Simulation summary

Formula, Symmetry, System, Method, Remark, Result, lab value
MgZnO2, #5, "aluminum incorporated on the zinc sublattice (Al_Zn) (site 3 of 3), sublattice concentration 1/9", r²SCAN, doubtful: it includes the strain energy of another functional's geometry, substitution energy -2.19 eV, -
ZrVC2, #123, "neutral carbon vacancy (Vac_C) (next to 4 V and 2 Zr), biaxially strained by +1.5% in the (001) plane, supercell of 32 atoms, pure-element chemical potentials", PET-MAD-S 1.6 (machine-learned potential), -, defect formation energy -0.17 eV, -
rocksalt vanadium monoxide, #225, -, r²SCAN, -, density of states within about 0.4 eV of the Fermi level 1.198 states/eV per atom, -
vanadium dioxide(B), #12, "(001) surface, slab thickness = 6.2 Å", r²SCAN+D3(BJ)-ATM, -, work function 4.67 eV, VO2 (P21/c): work function 4.81 eV
CsLi3S2, P-3m1, "As substituting for S, 1 in 12", r²SCAN, doubtful, lattice constant a 5.900 Å; lattice constant c 6.557 Å; change in volume per atom 2.241 %, -
(11-20)-oriented MgZn2S2Se surface, #156, slab thickness = 5.9 Å, GGA-PBEsol, -, ionization potential 5.93 eV, -
HfSSe, -, "neutral selenium vacancy (V_Se) in a sheet, calculated in a cell of 36 atoms", SCAN, doubtful, net spin moment of the cell 0.500 μB; largest spin moment on one atom 0.051 μB, -
Cd2ZnS3, C2, "(100) surface, 12.0 Å film", GGA-PBE, doubtful: it includes the strain energy of another functional's geometry, surface energy 0.43 J/m², -